First-principles data

With HSE06, we obtain for EuSi2 (europium disilicide) in I4/mmm a magnetic moment of 2.32 μB per atom.
Calculations on NaNiO2 (sodium nickelate) in P21/c with GAM yield a magnetic moment of 0.25 μB per atom.
Calculations on Al3Cl4O4V in Fmm2 (at the lattice parameters of Sc3VO4Cl4) with r2SCAN+D3(BJ) yield a magnetic moment of 0.17 μB per atom.
With TM, we obtain for NbS8Ta2V in Pmm2 a magnetic moment of 0.15 μB per atom.
Calculations on BaIrO6Si in P312 (-2% [11-20] uniaxial strain) with PBEsol+SOC yield a magnetic moment of 0.03 μB per atom.
Calculations on F6MnRb2V in Fm-3m with SCAN yield a magnetic moment of 0.20 μB per atom.
With r2SCAN, we obtain for PrAlO3 (praseodymium aluminate) in R-3c a magnetic moment of 0.40 μB per atom.
With r2SCAN+rVV10, we obtain for MnFe2Co3 in P4/mmm a magnetic moment of 2.33 μB per atom.
Calculations on MnNb2O6 (manganese niobate) in C2/m with r2SCAN yield a magnetic moment of 0.56 μB per atom.
Calculations on CeSeH in P63/mmc with HSE06 yield a magnetic moment of 0.33 μB per atom.
With r2SCAN+rVV10, we obtain for MoSe6Sn2 in C2/m a magnetic moment of 0.22 μB per atom.
Calculations on FeO6Sr2Zr in Fm-3m with r2SCAN+rVV10 (remark: doubtful: the run may have ended in a false, metastable or unconverged electronic or spin state) yield a magnetic moment of 0.20 μB per atom.
With LDA, we obtain for Ba2MnO6Te in Fm-3m (remark: not the ground state) a magnetic moment of 0.50 μB per atom.
Calculations on O2PbV in R-3m (uniaxial strain ∥ [11-20]: +2%, transverse dimensions constant) with LDA yield a magnetic moment of 0.45 μB per atom.
Calculations on L10 IrMn in P4/mmm with LDA yield a magnetic moment of 0.00 μB per atom.
Calculations on Co10GeSi in Imm2 with N12 yield a magnetic moment of 0.99 μB per atom.